With r2SCAN+rVV10//rev-vdW-DF2, we obtain for HCOOH* dissociation into HCO* and OH* on Cl-precovered Mo(110) (8.9 Cl/nm²) (surface cell area 1.12 nm²) (remark: not checked against measurements; the layer rearranges into a higher form than its reference, and a lower one may exist) a Δ_rE for separately adsorbed species of -1.07 eV. Calculations on the transfer of the trimethylenemethane ligand from adsorbed Ru(tmm)(CO)2 to the Ru(10-11) surface to leave adsorbed Ru(CO)2 (tmm: trimethylenemethane) with rev-vdW-DF2 (remark: this method puts whole depositions too far uphill) yield a Δ_rE for separately adsorbed species of -0.46 eV. With rev-vdW-DF2//r2SCAN+rVV10, we obtain for the reaction O-H* + Hf(NMe2)4 → O-Hf(NMe2)3* + HNMe2 (Hf(NMe2)4 = tetrakis(dimethylamido)hafnium) at a full inhibitor layer of butylphosphonic acid (bound by BuPO3H2 + OH* → PC4H10O3* + H2O; 0.7 per nm²) on methylated amorphous SiO2 with 2.8 Si-CH3/nm² and 1.4 OH/nm² (model of SiOCH) (1.45 nm² supercell) (remark: not checked against measurements; one patch of a glass that a learned potential made; the slab may have a lower form) a reaction energy to the adsorbed products, relative to the separated reactants of -1.46 eV and a reaction energy between isolated reactants and isolated products of -0.83 eV. Calculations on decomposition of adsorbed Rh(CH3)(CO)2 to adsorbed Rh(CO)2 and adsorbed CH3 on the Rh(111) surface with RPBE//rev-vdW-DF2 (remark: this method puts whole depositions too far uphill) yield a Δ_rE for separately adsorbed species of 0.12 eV.